DFT results

r2SCAN+rVV10 predicts that a rearranged form of fluorinated hexagonal La2O3(0001), with F, after replacing 3.3 O per nm² by 2 F each (1.20 nm² cell) (remark: a rebuilt layer, which a real surface needn't reach; the slab may be too thin) has a shift of the vacuum level from the unmodified surface (against the potential deep in the slab) of 0.39 eV.

RPBE//r2SCAN+rVV10 gives the previously adsorbate-free (110) face of rutile-structure TiO2 loaded with 5.2 HBr per square nanometer (cell area 1.15 nm²) (remark: a rebuilt layer, which a real surface needn't reach; sensitive to the slab's thickness) a shift of the vacuum level from the unmodified surface (against the potential deep in the slab) of 0.59 eV.

RPBE//r2SCAN+rVV10 gives a rearranged, initially bare m-ZrO2(001) slab with O replaced at an areal density of 5.6 nm⁻² by 2 Br per O (cell area 1.07 nm²) (remark: a rebuilt layer, which a real surface needn't reach) a shift of the vacuum level from the unmodified surface (against the potential deep in the slab) of 0.73 eV.

HSE06//r2SCAN+rVV10 predicts that initially bare amorphous InGaZnO4, after adsorbing 3.4 HF per nm² (1.16 nm² cell) (remark: a rebuilt layer, which a real surface needn't reach; one patch of a glass that a learned potential made) has a shift of the vacuum level from the unmodified surface (against the potential deep in the slab) of -0.12 eV.

rev-vdW-DF2//r2SCAN+rVV10 predicts that N-covered Si(100) at 13.5 N atoms/nm², starting from the clean p(2×2) buckled-dimer surface (cell area 1.18 nm²) (remark: a rebuilt layer, which a real surface needn't reach; r2SCAN+rVV10 missed its lab check on level shifts) has a shift of the vacuum level from the unmodified surface (against the potential deep in the slab) of -0.28 eV.

RPBE//r2SCAN+rVV10 predicts that reconstructed SiO2 (α-cristobalite) (101) with NH2, after adsorbing 3.7 HF per nm² (cell area 1.63 nm²) (remark: the surface is metastable, as it has a lower form) has a shift of the vacuum level from the unmodified surface (against the potential deep in the slab) of 0.36 eV.

r2SCAN+rVV10 gives GaN(10-10) with one F on each top Ga and one H on each top N, after 6.1 N per nm² are each replaced by 3 F (cell area 0.99 nm²) a shift of the vacuum level from the unmodified surface (against the potential deep in the slab) of 0.34 eV.

HSE06//r2SCAN+rVV10 gives the initially bare monoclinic WO3 (001) surface after exchanging 2.8 O nm⁻² for 2 Cl apiece (cell area 1.08 nm²) a shift of the vacuum level from the unmodified surface (against the potential deep in the slab) of 0.43 eV.

rev-vdW-DF2//r2SCAN+rVV10 predicts that initially clean amorphous Al2O3 after adsorption of 0.9 HBr/nm² (cell area 1.11 nm²) (remark: a rebuilt layer, which a real surface needn't reach; one patch of a glass that a learned potential made) has a shift of the vacuum level from the unmodified surface (against the potential deep in the slab) of 0.27 eV.

rev-vdW-DF2//r2SCAN+rVV10 gives Si0.5Ge0.5(100)-(2×1), with one Cl on each dimer atom, after adsorbing 13.1 O per nm² (1.23 nm² cell) (remark: a rebuilt layer, which a real surface needn't reach; one random arrangement of the alloy; r2SCAN+rVV10 missed its lab check on level shifts) a shift of the vacuum level from the unmodified surface (against the potential deep in the slab) of -0.18 eV.

RPBE//r2SCAN+rVV10 predicts that MgO(111) fluorinated to 13.1 bridging F per nm², then loaded with 1.1 adsorbed HF per nm² (cell area 0.92 nm²) has a shift of the vacuum level from the unmodified surface (against the potential deep in the slab) of 0.79 eV.

r2SCAN+rVV10 predicts that diamond(111), with one H on each top C atom, after adsorbing 1.1 HF per nm² (cell area 0.88 nm²) (remark: a rebuilt layer, which a real surface needn't reach; this coverage is unstable against its neighbours, or a lower structure was missed; this method missed its lab check on level shifts) has a shift of the vacuum level from the unmodified surface (against the potential deep in the slab) of 0.40 eV.

r2SCAN+rVV10 predicts that F-exchanged OH,H-co-terminated Ge(100)-(2×1) (one OH and one H per dimer, every OH on the same side of the row) with 1.6 OH per nm² converted to F (cell area 1.28 nm²) (remark: this method missed its lab check on level shifts) has a shift of the vacuum level from the unmodified surface (against the potential deep in the slab) of 0.53 eV.

rev-vdW-DF2//r2SCAN+rVV10 predicts that initially bare GaAs(110), after adsorbing 17.7 O per nm² (1.35 nm² cell) (remark: a rebuilt layer, which a real surface needn't reach; r2SCAN+rVV10 missed its lab check on level shifts) has a shift of the vacuum level from the unmodified surface (against the potential deep in the slab) of 0.21 eV.

r2SCAN+rVV10 gives 4H-SiC(0001) with each top Si singly capped by H, 9.2 H per nm² of which are replaced by I (cell area 0.98 nm²) (remark: a rebuilt layer, which a real surface needn't reach; on the hexagonally stacked one of this polytype's two terraces; this method missed its lab check on level shifts) a shift of the vacuum level from the unmodified surface (against the potential deep in the slab) of 0.76 eV.

RPBE//r2SCAN+rVV10 gives the surface obtained from bare rutile GeO2(110) by removing 1.9 O per nm² and incorporating 2 F for every O lost (cell area 1.07 nm²) (remark: sensitive to the slab's thickness) a shift of the vacuum level from the unmodified surface (against the potential deep in the slab) of 0.51 eV.

RPBE//r2SCAN+rVV10 gives initially bare wurtzite ZnO(10-10) with 3.0 O/nm² each replaced by 2 Br (cell area 1.34 nm²) (remark: a rebuilt layer, which a real surface needn't reach) a shift of the vacuum level from the unmodified surface (against the potential deep in the slab) of 0.41 eV.

HSE06//r2SCAN+rVV10 gives the reconstructed fluorinated monoclinic HfO2(-111) surface bearing F, after adsorption of 4.6 HF/nm² (cell area 1.31 nm²) (remark: a rebuilt layer, which a real surface needn't reach) a shift of the vacuum level from the unmodified surface (against the potential deep in the slab) of -1.16 eV.

RPBE//r2SCAN+rVV10 predicts that the previously adsorbate-free (110) face of rutile-structure SnO2 loaded with 2.3 HF per square nanometer (cell area 1.29 nm²) (remark: sensitive to the slab's thickness) has a shift of the vacuum level from the unmodified surface (against the potential deep in the slab) of 0.17 eV.

HSE06//r2SCAN+rVV10 predicts that amorphous Si2N2O with 1.7 NH2, 3.4 OH and 3.4 NH per nm², after adsorbing 5.1 HCl per nm² (1.18 nm² cell) (remark: a rebuilt layer, which a real surface needn't reach; one patch of a glass that a learned potential made; the starting surface has a lower form) has a shift of the vacuum level from the unmodified surface (against the potential deep in the slab) of 1.11 eV.

r2SCAN+rVV10 gives the β-Si3N4(10-10) surface with NH2 and NH densities of 4.5 and 4.5 per nm², after 6.0 HF per nm² were adsorbed (cell area 1.32 nm²) a shift of the vacuum level from the unmodified surface (against the potential deep in the slab) of 0.00 eV.

r2SCAN+rVV10 predicts that initially bare tetragonal SrTiO3(001), TiO2-ended, after adsorbing 9.9 HF per nm² (1.21 nm² cell) (remark: a rebuilt layer, which a real surface needn't reach) has a shift of the vacuum level from the unmodified surface (against the potential deep in the slab) of 0.88 eV.

HSE06//r2SCAN+rVV10 predicts that hydroxylated bixbyite Y2O3(111), with 3.1 bridging OH per nm², after adsorbing 2.1 HCl per nm² (1.94 nm² cell) (remark: a rebuilt layer, which a real surface needn't reach) has a shift of the vacuum level from the unmodified surface (against the potential deep in the slab) of 0.26 eV.

rev-vdW-DF2//r2SCAN+rVV10 predicts that initially bare InP(110), after adsorbing 6.1 HCl per nm² (1.47 nm² cell) (remark: a rebuilt layer, which a real surface needn't reach; r2SCAN+rVV10 missed its lab check on level shifts) has a shift of the vacuum level from the unmodified surface (against the potential deep in the slab) of 1.58 eV.